Simulation summary

At the DD-r²SCAN level, C on Si's site next to interstitial Cu in alpha-quartz SiO2 (P3221) (in its lowest form at each charge) (remark: the supercell may bias an open shell's anisotropy; not checked against measurements) shows a slope of the formation energy with tensile biaxial strain in the (001) plane (charge 0) of -203 meV/%, a slope of the formation energy with tensile strain under uniaxial stress along [100] (charge 0, minimum over orientations) of -106 meV/% and a slope of the formation energy with tensile strain under uniaxial stress along [100] (charge 0, maximum over orientations) of -49 meV/%. According to RPBE ΔSCF on r²SCAN+rVV10 geometries, a C atom (bonded to H and 2 C, and to Rh of the surface; one of 2 alike) of intact adsorbed pyrrole on uncovered (111) face of rhodium (surface coverage 1.01 nm⁻²) (remark: not checked against measurements) has a core-level C 1s binding-energy shift (relative to C bonded to H and 2 C in gaseous pyrrole, after adding the adsorbate-free surface's work function) of -0.36 eV. At the optB88-vdW//rev-vdW-DF2 level, the surface reaction CH3C(CH3)N_ads → CH3C(CH2)N_ads + H_ads on single-crystal Mo(321) (remark: not checked against measurements) shows a reaction energy (each species adsorbed separately) of -0.68 eV. According to r²SCAN, α-Sb2Zr (relaxed using the r2SCAN functional, c the shortest axis and b the longest) has a ballistic conductance per area (across the (001) plane) of 0.0884 ×10¹⁵ S/m², a ballistic conductance per area (across the (100) plane) of 0.0678 ×10¹⁵ S/m², a ballistic conductance per area (across the (010) plane) of 0.118 ×10¹⁵ S/m², a ballistic conductance per area (across the (110) plane) of 0.0845 ×10¹⁵ S/m², a ballistic conductance per area (across the (101) plane) of 0.0879 ×10¹⁵ S/m² and a ballistic conductance per area (across the (011) plane) of 0.0911 ×10¹⁵ S/m². At the r²SCAN + T-matrix and Boltzmann transport level, the point defect Cu_i in cubic GaP (q = +1, defect density 1×10²⁰ cm⁻³, without phonon-carrier scattering) (remark: this method missed its lab check on dopants that give free carriers; the defect's scattering is probably a little low) shows a mean phonon-defect scattering rate from the force-constant change alone (0.5 THz) of 0.0050 ns⁻¹, a mean phonon-defect scattering rate from the force-constant change alone (1 THz) of 0.10 ns⁻¹, a mean phonon-defect scattering rate from the force-constant change alone (1.5 THz) of 0.83 ns⁻¹, a mean phonon-defect scattering rate from the force-constant change alone (2 THz) of 6.8 ns⁻¹ and a mean phonon-defect scattering rate from the force-constant change alone (3 THz) of 35 ns⁻¹. According to r²SCAN on r²SCAN+rVV10 geometries, a Cl atom (bonded to Nb, and to 2 Ru of the surface; one of 2 alike) of intact adsorbed NbCl5 on uncovered (0001) face of ruthenium (surface coverage 0.99 nm⁻²) has a Bader charge of Cl (ground state) of -0.52 e, a Bader charge of Cl (with the core hole, counting its charge) of -0.05 e and an adsorbate's gain of Bader electrons with the core hole (which overstates the charge transfer) of 0.67. According to HSE06 on r²SCAN geometries, an H atom (neighbours In at 1.73 Å (which has 4 O); nearest O at 2.83 and 2.94 Å) at interstitial H (charge -1; as H on metal; nearest metals In at 1.7 Å, Ga at 3.1 Å, Ga at 3.5 Å, Zn at 3.7 Å and Ga at 3.7 Å) in low-density amorphous InGaZnO4 (5.24 g/cm³) (remark: such values missed their lab check, which had only other elements; a learned potential made the glass; usually not the lowest form at this charge) has a quadrupole coupling C_Q of ²H of 0.058 MHz and a field-gradient asymmetry η of 0.07. At the LDA level, monoclinic (P21/c) ZrO2 with Ca on 3.12% of the cation sites and compensating vacancies on 1.56% of the O sites (clamped to the polar phase's (001) plane at -2% biaxial strain, in its own lowest orientation, one quasi-random Zr31CaO63 cell) (remark: not checked against measurements) shows a shortest edge of the pseudocubic cell of 4.920 Å, a middle edge of the pseudocubic cell of 5.110 Å and a longest edge of the pseudocubic cell of 5.336 Å. At the r²SCAN on r²SCAN+rVV10 geometries level, the reaction Si-H + H2 → Si-H + H2 of one molecule with one Si-H bond in a-SiC:H with 42 at.% H (modeled as Si40C44H60) (evaluated at one typical 1.48 Å bond, with the attacked Si centre forming one Si–H bond (1.48 Å) and three Si–C bonds (1.84, 1.88, 1.95 Å), and the displaced H linked to 1 Si) (remark: not checked against measurements; the glass is a bond-switching model) shows an energy of the molecule beside the bond before it reacts (relative to the free gas and the empty glass) of 0.18 eV. At the PBEsol ΔSCF on r²SCAN+rVV10 geometries level, a surface Si atom (bonded to 3 N, and to C of the adsorbate; 0.9 Å below the adsorbate-free surface's top heavy atom) beside reacted C2H4 (inserted into a surface Si-N bond) on amorphous Si3N4 bearing 4.3 NH2 groups and 4.3 NH groups per square nanometer (surface coverage 0.86 nm⁻²) (remark: its lab check passed, but had no case like this; one small patch, and a learned potential made the glass; the surface is metastable, as it has a lower form; other products may be lower) shows a core-level Si 2p3/2 binding energy (from the vacuum level of the adsorbate-free surface, calibrated to one measured line) of 105.19 eV and a core-level Si 2p3/2 binding-energy shift (relative to the substrate's own line) of 0.08 eV. At the r²SCAN+rVV10 level, AP-stacked bilayer PtSe2 along the sliding path from AbC AcB to AbC BaC (4 GPa out-of-plane compression, bottom-to-top site notation, anions capitalized) (remark: not checked against measurements) shows an energy of a shear domain wall (Frenkel-Kontorova model) of 1.373 eV/nm, an energy of a tensile domain wall (Frenkel-Kontorova model) of 2.288 eV/nm and a width of a tensile domain wall (Frenkel-Kontorova model) of 3.34 nm. According to ωB97M-V//ωB97X-D3(BJ), the reaction Ru(OH)3(g) + e⁻ → Ru(OH)2(g) + OH⁻(g) (remark: not checked against measurements) has a thermochemical threshold energy at 0 K of 1.34 eV. At the optB88-vdW//rev-vdW-DF2 level, H2 on the Ni/Si-terminated NiSi(010) surface (b < a < c setting) (remark: the same calculation in rev-vdW-DF2 missed its lab check) shows an adsorption energy (negative if bound) of -0.05 eV. At the r²SCAN+rVV10 level, ZrO2 (Pca2₁) doped with Ti at 6.25% of the cation sublattice (uniform cation-plane-crossing switching path through Pbcm (oxygen crosses), (001) film, ε_biax = +2%, one quasirandom Zr30Ti2O64 cell) (remark: not checked against measurements) shows a switching barrier of 140.1 meV per formula unit, an energy of the reversed state relative to the start, with the dopants left in place of 0.2 meV per formula unit and a spontaneous polarization (half the charge switched along c) of 74.8 μC/cm². According to r²SCAN, an In atom (bonded to 5 O; 3.17 Å from the defect) at an O vacancy holding one H (charge -1; as H on metal; the missing O was bonded to 3 In; nearest metals In at 2.1 Å, In at 2.4 Å, In at 2.5 Å, In at 3.2 Å and In at 3.6 Å) in a-In2O3 (remark: not checked against measurements; a learned potential made the glass; it may ionize in a larger cell; metals trap two of the electrons, and in HSE06 such forms are almost never as stable as charge +1; includes a lasting rearrangement of the glass; without the cell's charged background, about 0.2 eV higher per unit of positive charge; with the core hole its sign may differ) has an initial-state In 1s binding-energy shift (relative to its element's mean in the defect-free film) of 0.03 eV and an initial-state In 1s binding-energy shift (relative to the same atom without the defect) of -0.13 eV. According to GGA-PBEsol, the Si-terminated fluorite CoSi2(111) / 4 atomic planes of hcp Ru(0001) / Si-terminated fluorite CoSi2(111) junction (layers given from bottom to top, coincidence supercell of 7:13:7 surface cells, strain ≤ 1.3%, close-packed directions rotated by 5° then 5° from one crystal to the next, both leads in the same orientation) (remark: the same calculation in r2SCAN missed its lab check; an idealized interface) has a work of adhesion (between the Ru and the upper CoSi2) of 4.13 J/m². According to GGA-PBEsol, antipolar orthorhombic (Pbca) HfO2 doped with 12.5 cat.% Ce (zero pressure, one Hf28Ce4O64 SQS) has a shortest edge of the pseudocubic cell of 5.052 Å, a middle edge of the pseudocubic cell of 5.101 Å and a longest edge of the pseudocubic cell of 5.254 Å. At the transition-state theory on optB88-vdW//r²SCAN+rVV10 (no better than guessing on published processes) level, the initial uptake of (cyclopentadienyl)tris(dimethylamido)hafnium after the inhibitor 2,2,6,6-tetramethyl-3,5-heptanedione (enol) (100 Pa; a full layer wherever it stays) on clean copper (111) versus OH-terminated amorphous HfO2 (6.7 OH/nm²) (precursor partial pressure 10 Pa) (remark: r2SCAN+rVV10 missed its lab check on sticking probabilities; first steps on ideal surfaces, not a film's selectivity; one patch of a glass that a learned potential made; this approach missed its lab check on selectivity; uptake on Cu(111) is rough) shows a log10 of the uptake rate on Cu(111) over that on HfO2 (150 °C) of 48.6 and a log10 of the uptake rate on Cu(111) over that on HfO2 (250 °C) of 40.1. According to r²SCAN+rVV10, the etch step F2(g) → F (on a further Si and a further Si) + F (on the site's neighbour Si), with the surface's Si-Si parted (the first reaction of F2 near the Si-Si back bond of (*Si)2(*SiH)SiH; biaxially strained by +2%) on (2×1) Si(100) with one hydrogen atom chemisorbed on each atom of the surface dimers (A_cell = 1.23 nm²) (remark: not checked against measurements) has a reaction energy (from the separated reactants to the product) of -5.73 eV. At the r²SCAN level, an In atom (with a share of the trapped electrons; neighbours O at 2.12, 2.12, 2.13 and 2.58 Å; nearest metal In at 2.73 Å; 4.97 Å from the defect) at interstitial H (charge -1; as a hydroxyl; nearest metals In at 2.7 Å, In at 2.8 Å, In at 2.9 Å, Ga at 2.9 Å and Ga at 2.9 Å) in amorphous In-Ga-Zn-O (In:Ga:Zn = 2:1:1) (remark: a learned potential made the glass; metals trap two of the electrons, and in HSE06 such forms are almost never as stable as charge +1; includes a lasting rearrangement of the glass) shows a gain of s electrons in the atom's sphere (relative to the same atom without the defect) of 0.10. At the ωB97X-D3(BJ) level, an intermediate minimum on the potential energy surface for the gas-phase ligand exchange TiCl4 + Al(CH3)3 → Ti(CH3)Cl3 + Al(CH3)2Cl (2S+1 = 1, both reactant-side and product-side bonds present) shows a Ti-Cl distance (bond that the reaction breaks) of 2.58 Å, a Ti-Cl Mayer bond order (bond that the reaction breaks) of 0.49, a Al-C distance (bond that the reaction breaks) of 2.02 Å, a Al-C Mayer bond order (bond that the reaction breaks) of 0.71, a Ti-C distance (bond that the reaction forms) of 2.45 Å and a Ti-C Mayer bond order (bond that the reaction forms) of 0.50. At the HSE06 on r²SCAN+rVV10 geometries level, a free-standing (011) film of 3 cation layers cut from polar orthorhombic (Pca21) HfO2 (polar axis c, bare, faces named by its polarization as cut) (remark: not checked against measurements; the film left that phase as it relaxed, and what it became depends on the search; the k-mesh can miss a band edge) shows an ionisation energy (polarization's positive face) of 6.85 eV, an ionisation energy (polarization's negative face) of 8.42 eV, an electron affinity (polarization's positive face) of 1.58 eV, an electron affinity (polarization's negative face) of 3.14 eV and a calculated band gap (counting any surface states) of 5.28 eV. According to r²SCAN, an O atom (bonded to 4 Zn; 3.37 Å from the defect) at an O vacancy (charge +2; the missing O was bonded to 1 In and 3 Zn; nearest metals In at 2.1 Å, Zn at 2.3 Å, Zn at 2.7 Å, Zn at 3.1 Å and Zn at 3.2 Å) in amorphous indium-zinc oxide (1:3 In:Zn) (remark: not checked against measurements; a learned potential made the glass; without the cell's charged background, about 0.2 eV higher per unit of positive charge; with the core hole its sign may differ) has an initial-state O 1s binding-energy shift (relative to its element's mean in the defect-free film) of 0.51 eV and an initial-state O 1s binding-energy shift (relative to the same atom without the defect) of 0.37 eV. According to GGA-PBEsol, a brookite (TiO2)_8 cell with 1 O missing and 2 Y occupying Ti positions (most stable configuration found, fully relaxed cell) (remark: the same calculation in r2SCAN+rVV10 missed its lab check; the brookite cell is partly reconstructed; these methods wrongly put other TiO2 phases below rutile; the brookite cell's phonons weren't tested) has an energy relative to the rutile phase of -147.4 meV per formula unit. According to ωB97M-V//ωB97X-D3(BJ), gaseous FCO (name: fluoroformyl radical) has a C 2s share of the orbital emptied by vertical ionization of 28 %, a O 2p share of the orbital emptied by vertical ionization of 28 %, a C 2p share of the orbital emptied by vertical ionization of 24 %, a F 2p share of the orbital emptied by vertical ionization of 14 %, a share of the orbital emptied by vertical ionization that lies outside the free atoms' occupied shells of 5 % and a root-mean-square radius of the orbital emptied by vertical ionization of 1.3 Å. According to scalar-relativistic r²SCAN, an isolated neutral Ge–W atom pair (screened-to-unscreened ratio of the internuclear potential, for the lowest state found) (remark: not checked against measurements; lacks spin-orbit coupling, which matters here) has a screening function (1 Å apart) of 0.00522, a screening function (1.1 Å apart) of 0.00362, a screening function (1.2 Å apart) of 0.00251, a screening function (1.3 Å apart) of 0.00174, a screening function (1.4 Å apart) of 0.00116 and a screening function (1.5 Å apart) of 0.000751. At the r²SCAN-D4//ωB97X-D3(BJ) level, the gas-phase dissociative electron attachment e⁻ + SiMe4 → SiMe3 + CH3⁻ (remark: not checked against measurements) shows a thermochemical threshold energy at 0 K of 3.75 eV. At the r²SCAN+rVV10 level, a Cl atom (in Cl3Si; bonded to Si; one of 3 alike) of reacted SiCl4 (split into Cl3Si (on As) and Cl (on Ga)) on bare (110) face of GaAs (surface coverage 0.74 nm⁻²) (remark: other products may be lower) shows a bond length Cl-Si of 2.06 Å and a height above the adsorbate-free surface's top heavy atom of 1.6 Å. According to r²SCAN + Landauer transport, the CsCl-type NiAl(110) / one sheet of graphene / CsCl-type NiAl(110) junction (listed from the bottom up, matched at 8:18:8 surface cells, strained by up to 1.4%, close-packed rows parallel, taking the sheet's zigzag rows) (remark: this method missed its lab check on sharp joins of pure metals; an idealized interface; a lower structure may exist) has a specific resistance of 33.7 fΩ m², a mean electron reflection probability of 97.2 % and a Landauer conductance per area of 0.02880 ×10¹⁵ S/m². According to r²SCAN, 1/6[11-2](111) slip in C (Fd-3m) (glide-set plane, p-type with a carrier density of 2×10²⁰ cm^-3) has a slip vector length of 1.453 Å. According to CCSD(T)//ωB97X-D3(BJ), gaseous AlMe(OSiH3) (name: methyl(siloxo)aluminium) (remark: not checked against measurements) has a vertical ionization energy of 7.46 eV, an adiabatic ionization energy of 6.54 eV, a vertical electron affinity of 1.03 eV, an adiabatic electron affinity of 1.33 eV and an anion vertical detachment energy of 1.70 eV. At the harmonic transition-state theory on r²SCAN+rVV10//rev-vdW-DF2 level, the reaction SiF2I* → SiFI* + F* on Si-terminated NbSi2(10-12) (remark: the same calculation in rev-vdW-DF2 missed its lab check on barriers) shows a log10 of the forward rate constant in s⁻¹ (200 °C) of 5.8, a log10 of the forward rate constant in s⁻¹ (300 °C) of 7.0, a log10 of the forward rate constant in s⁻¹ (400 °C) of 7.9 and a log10 of the backward rate constant in s⁻¹ (300 °C, per site at unit coverages) of 9.5.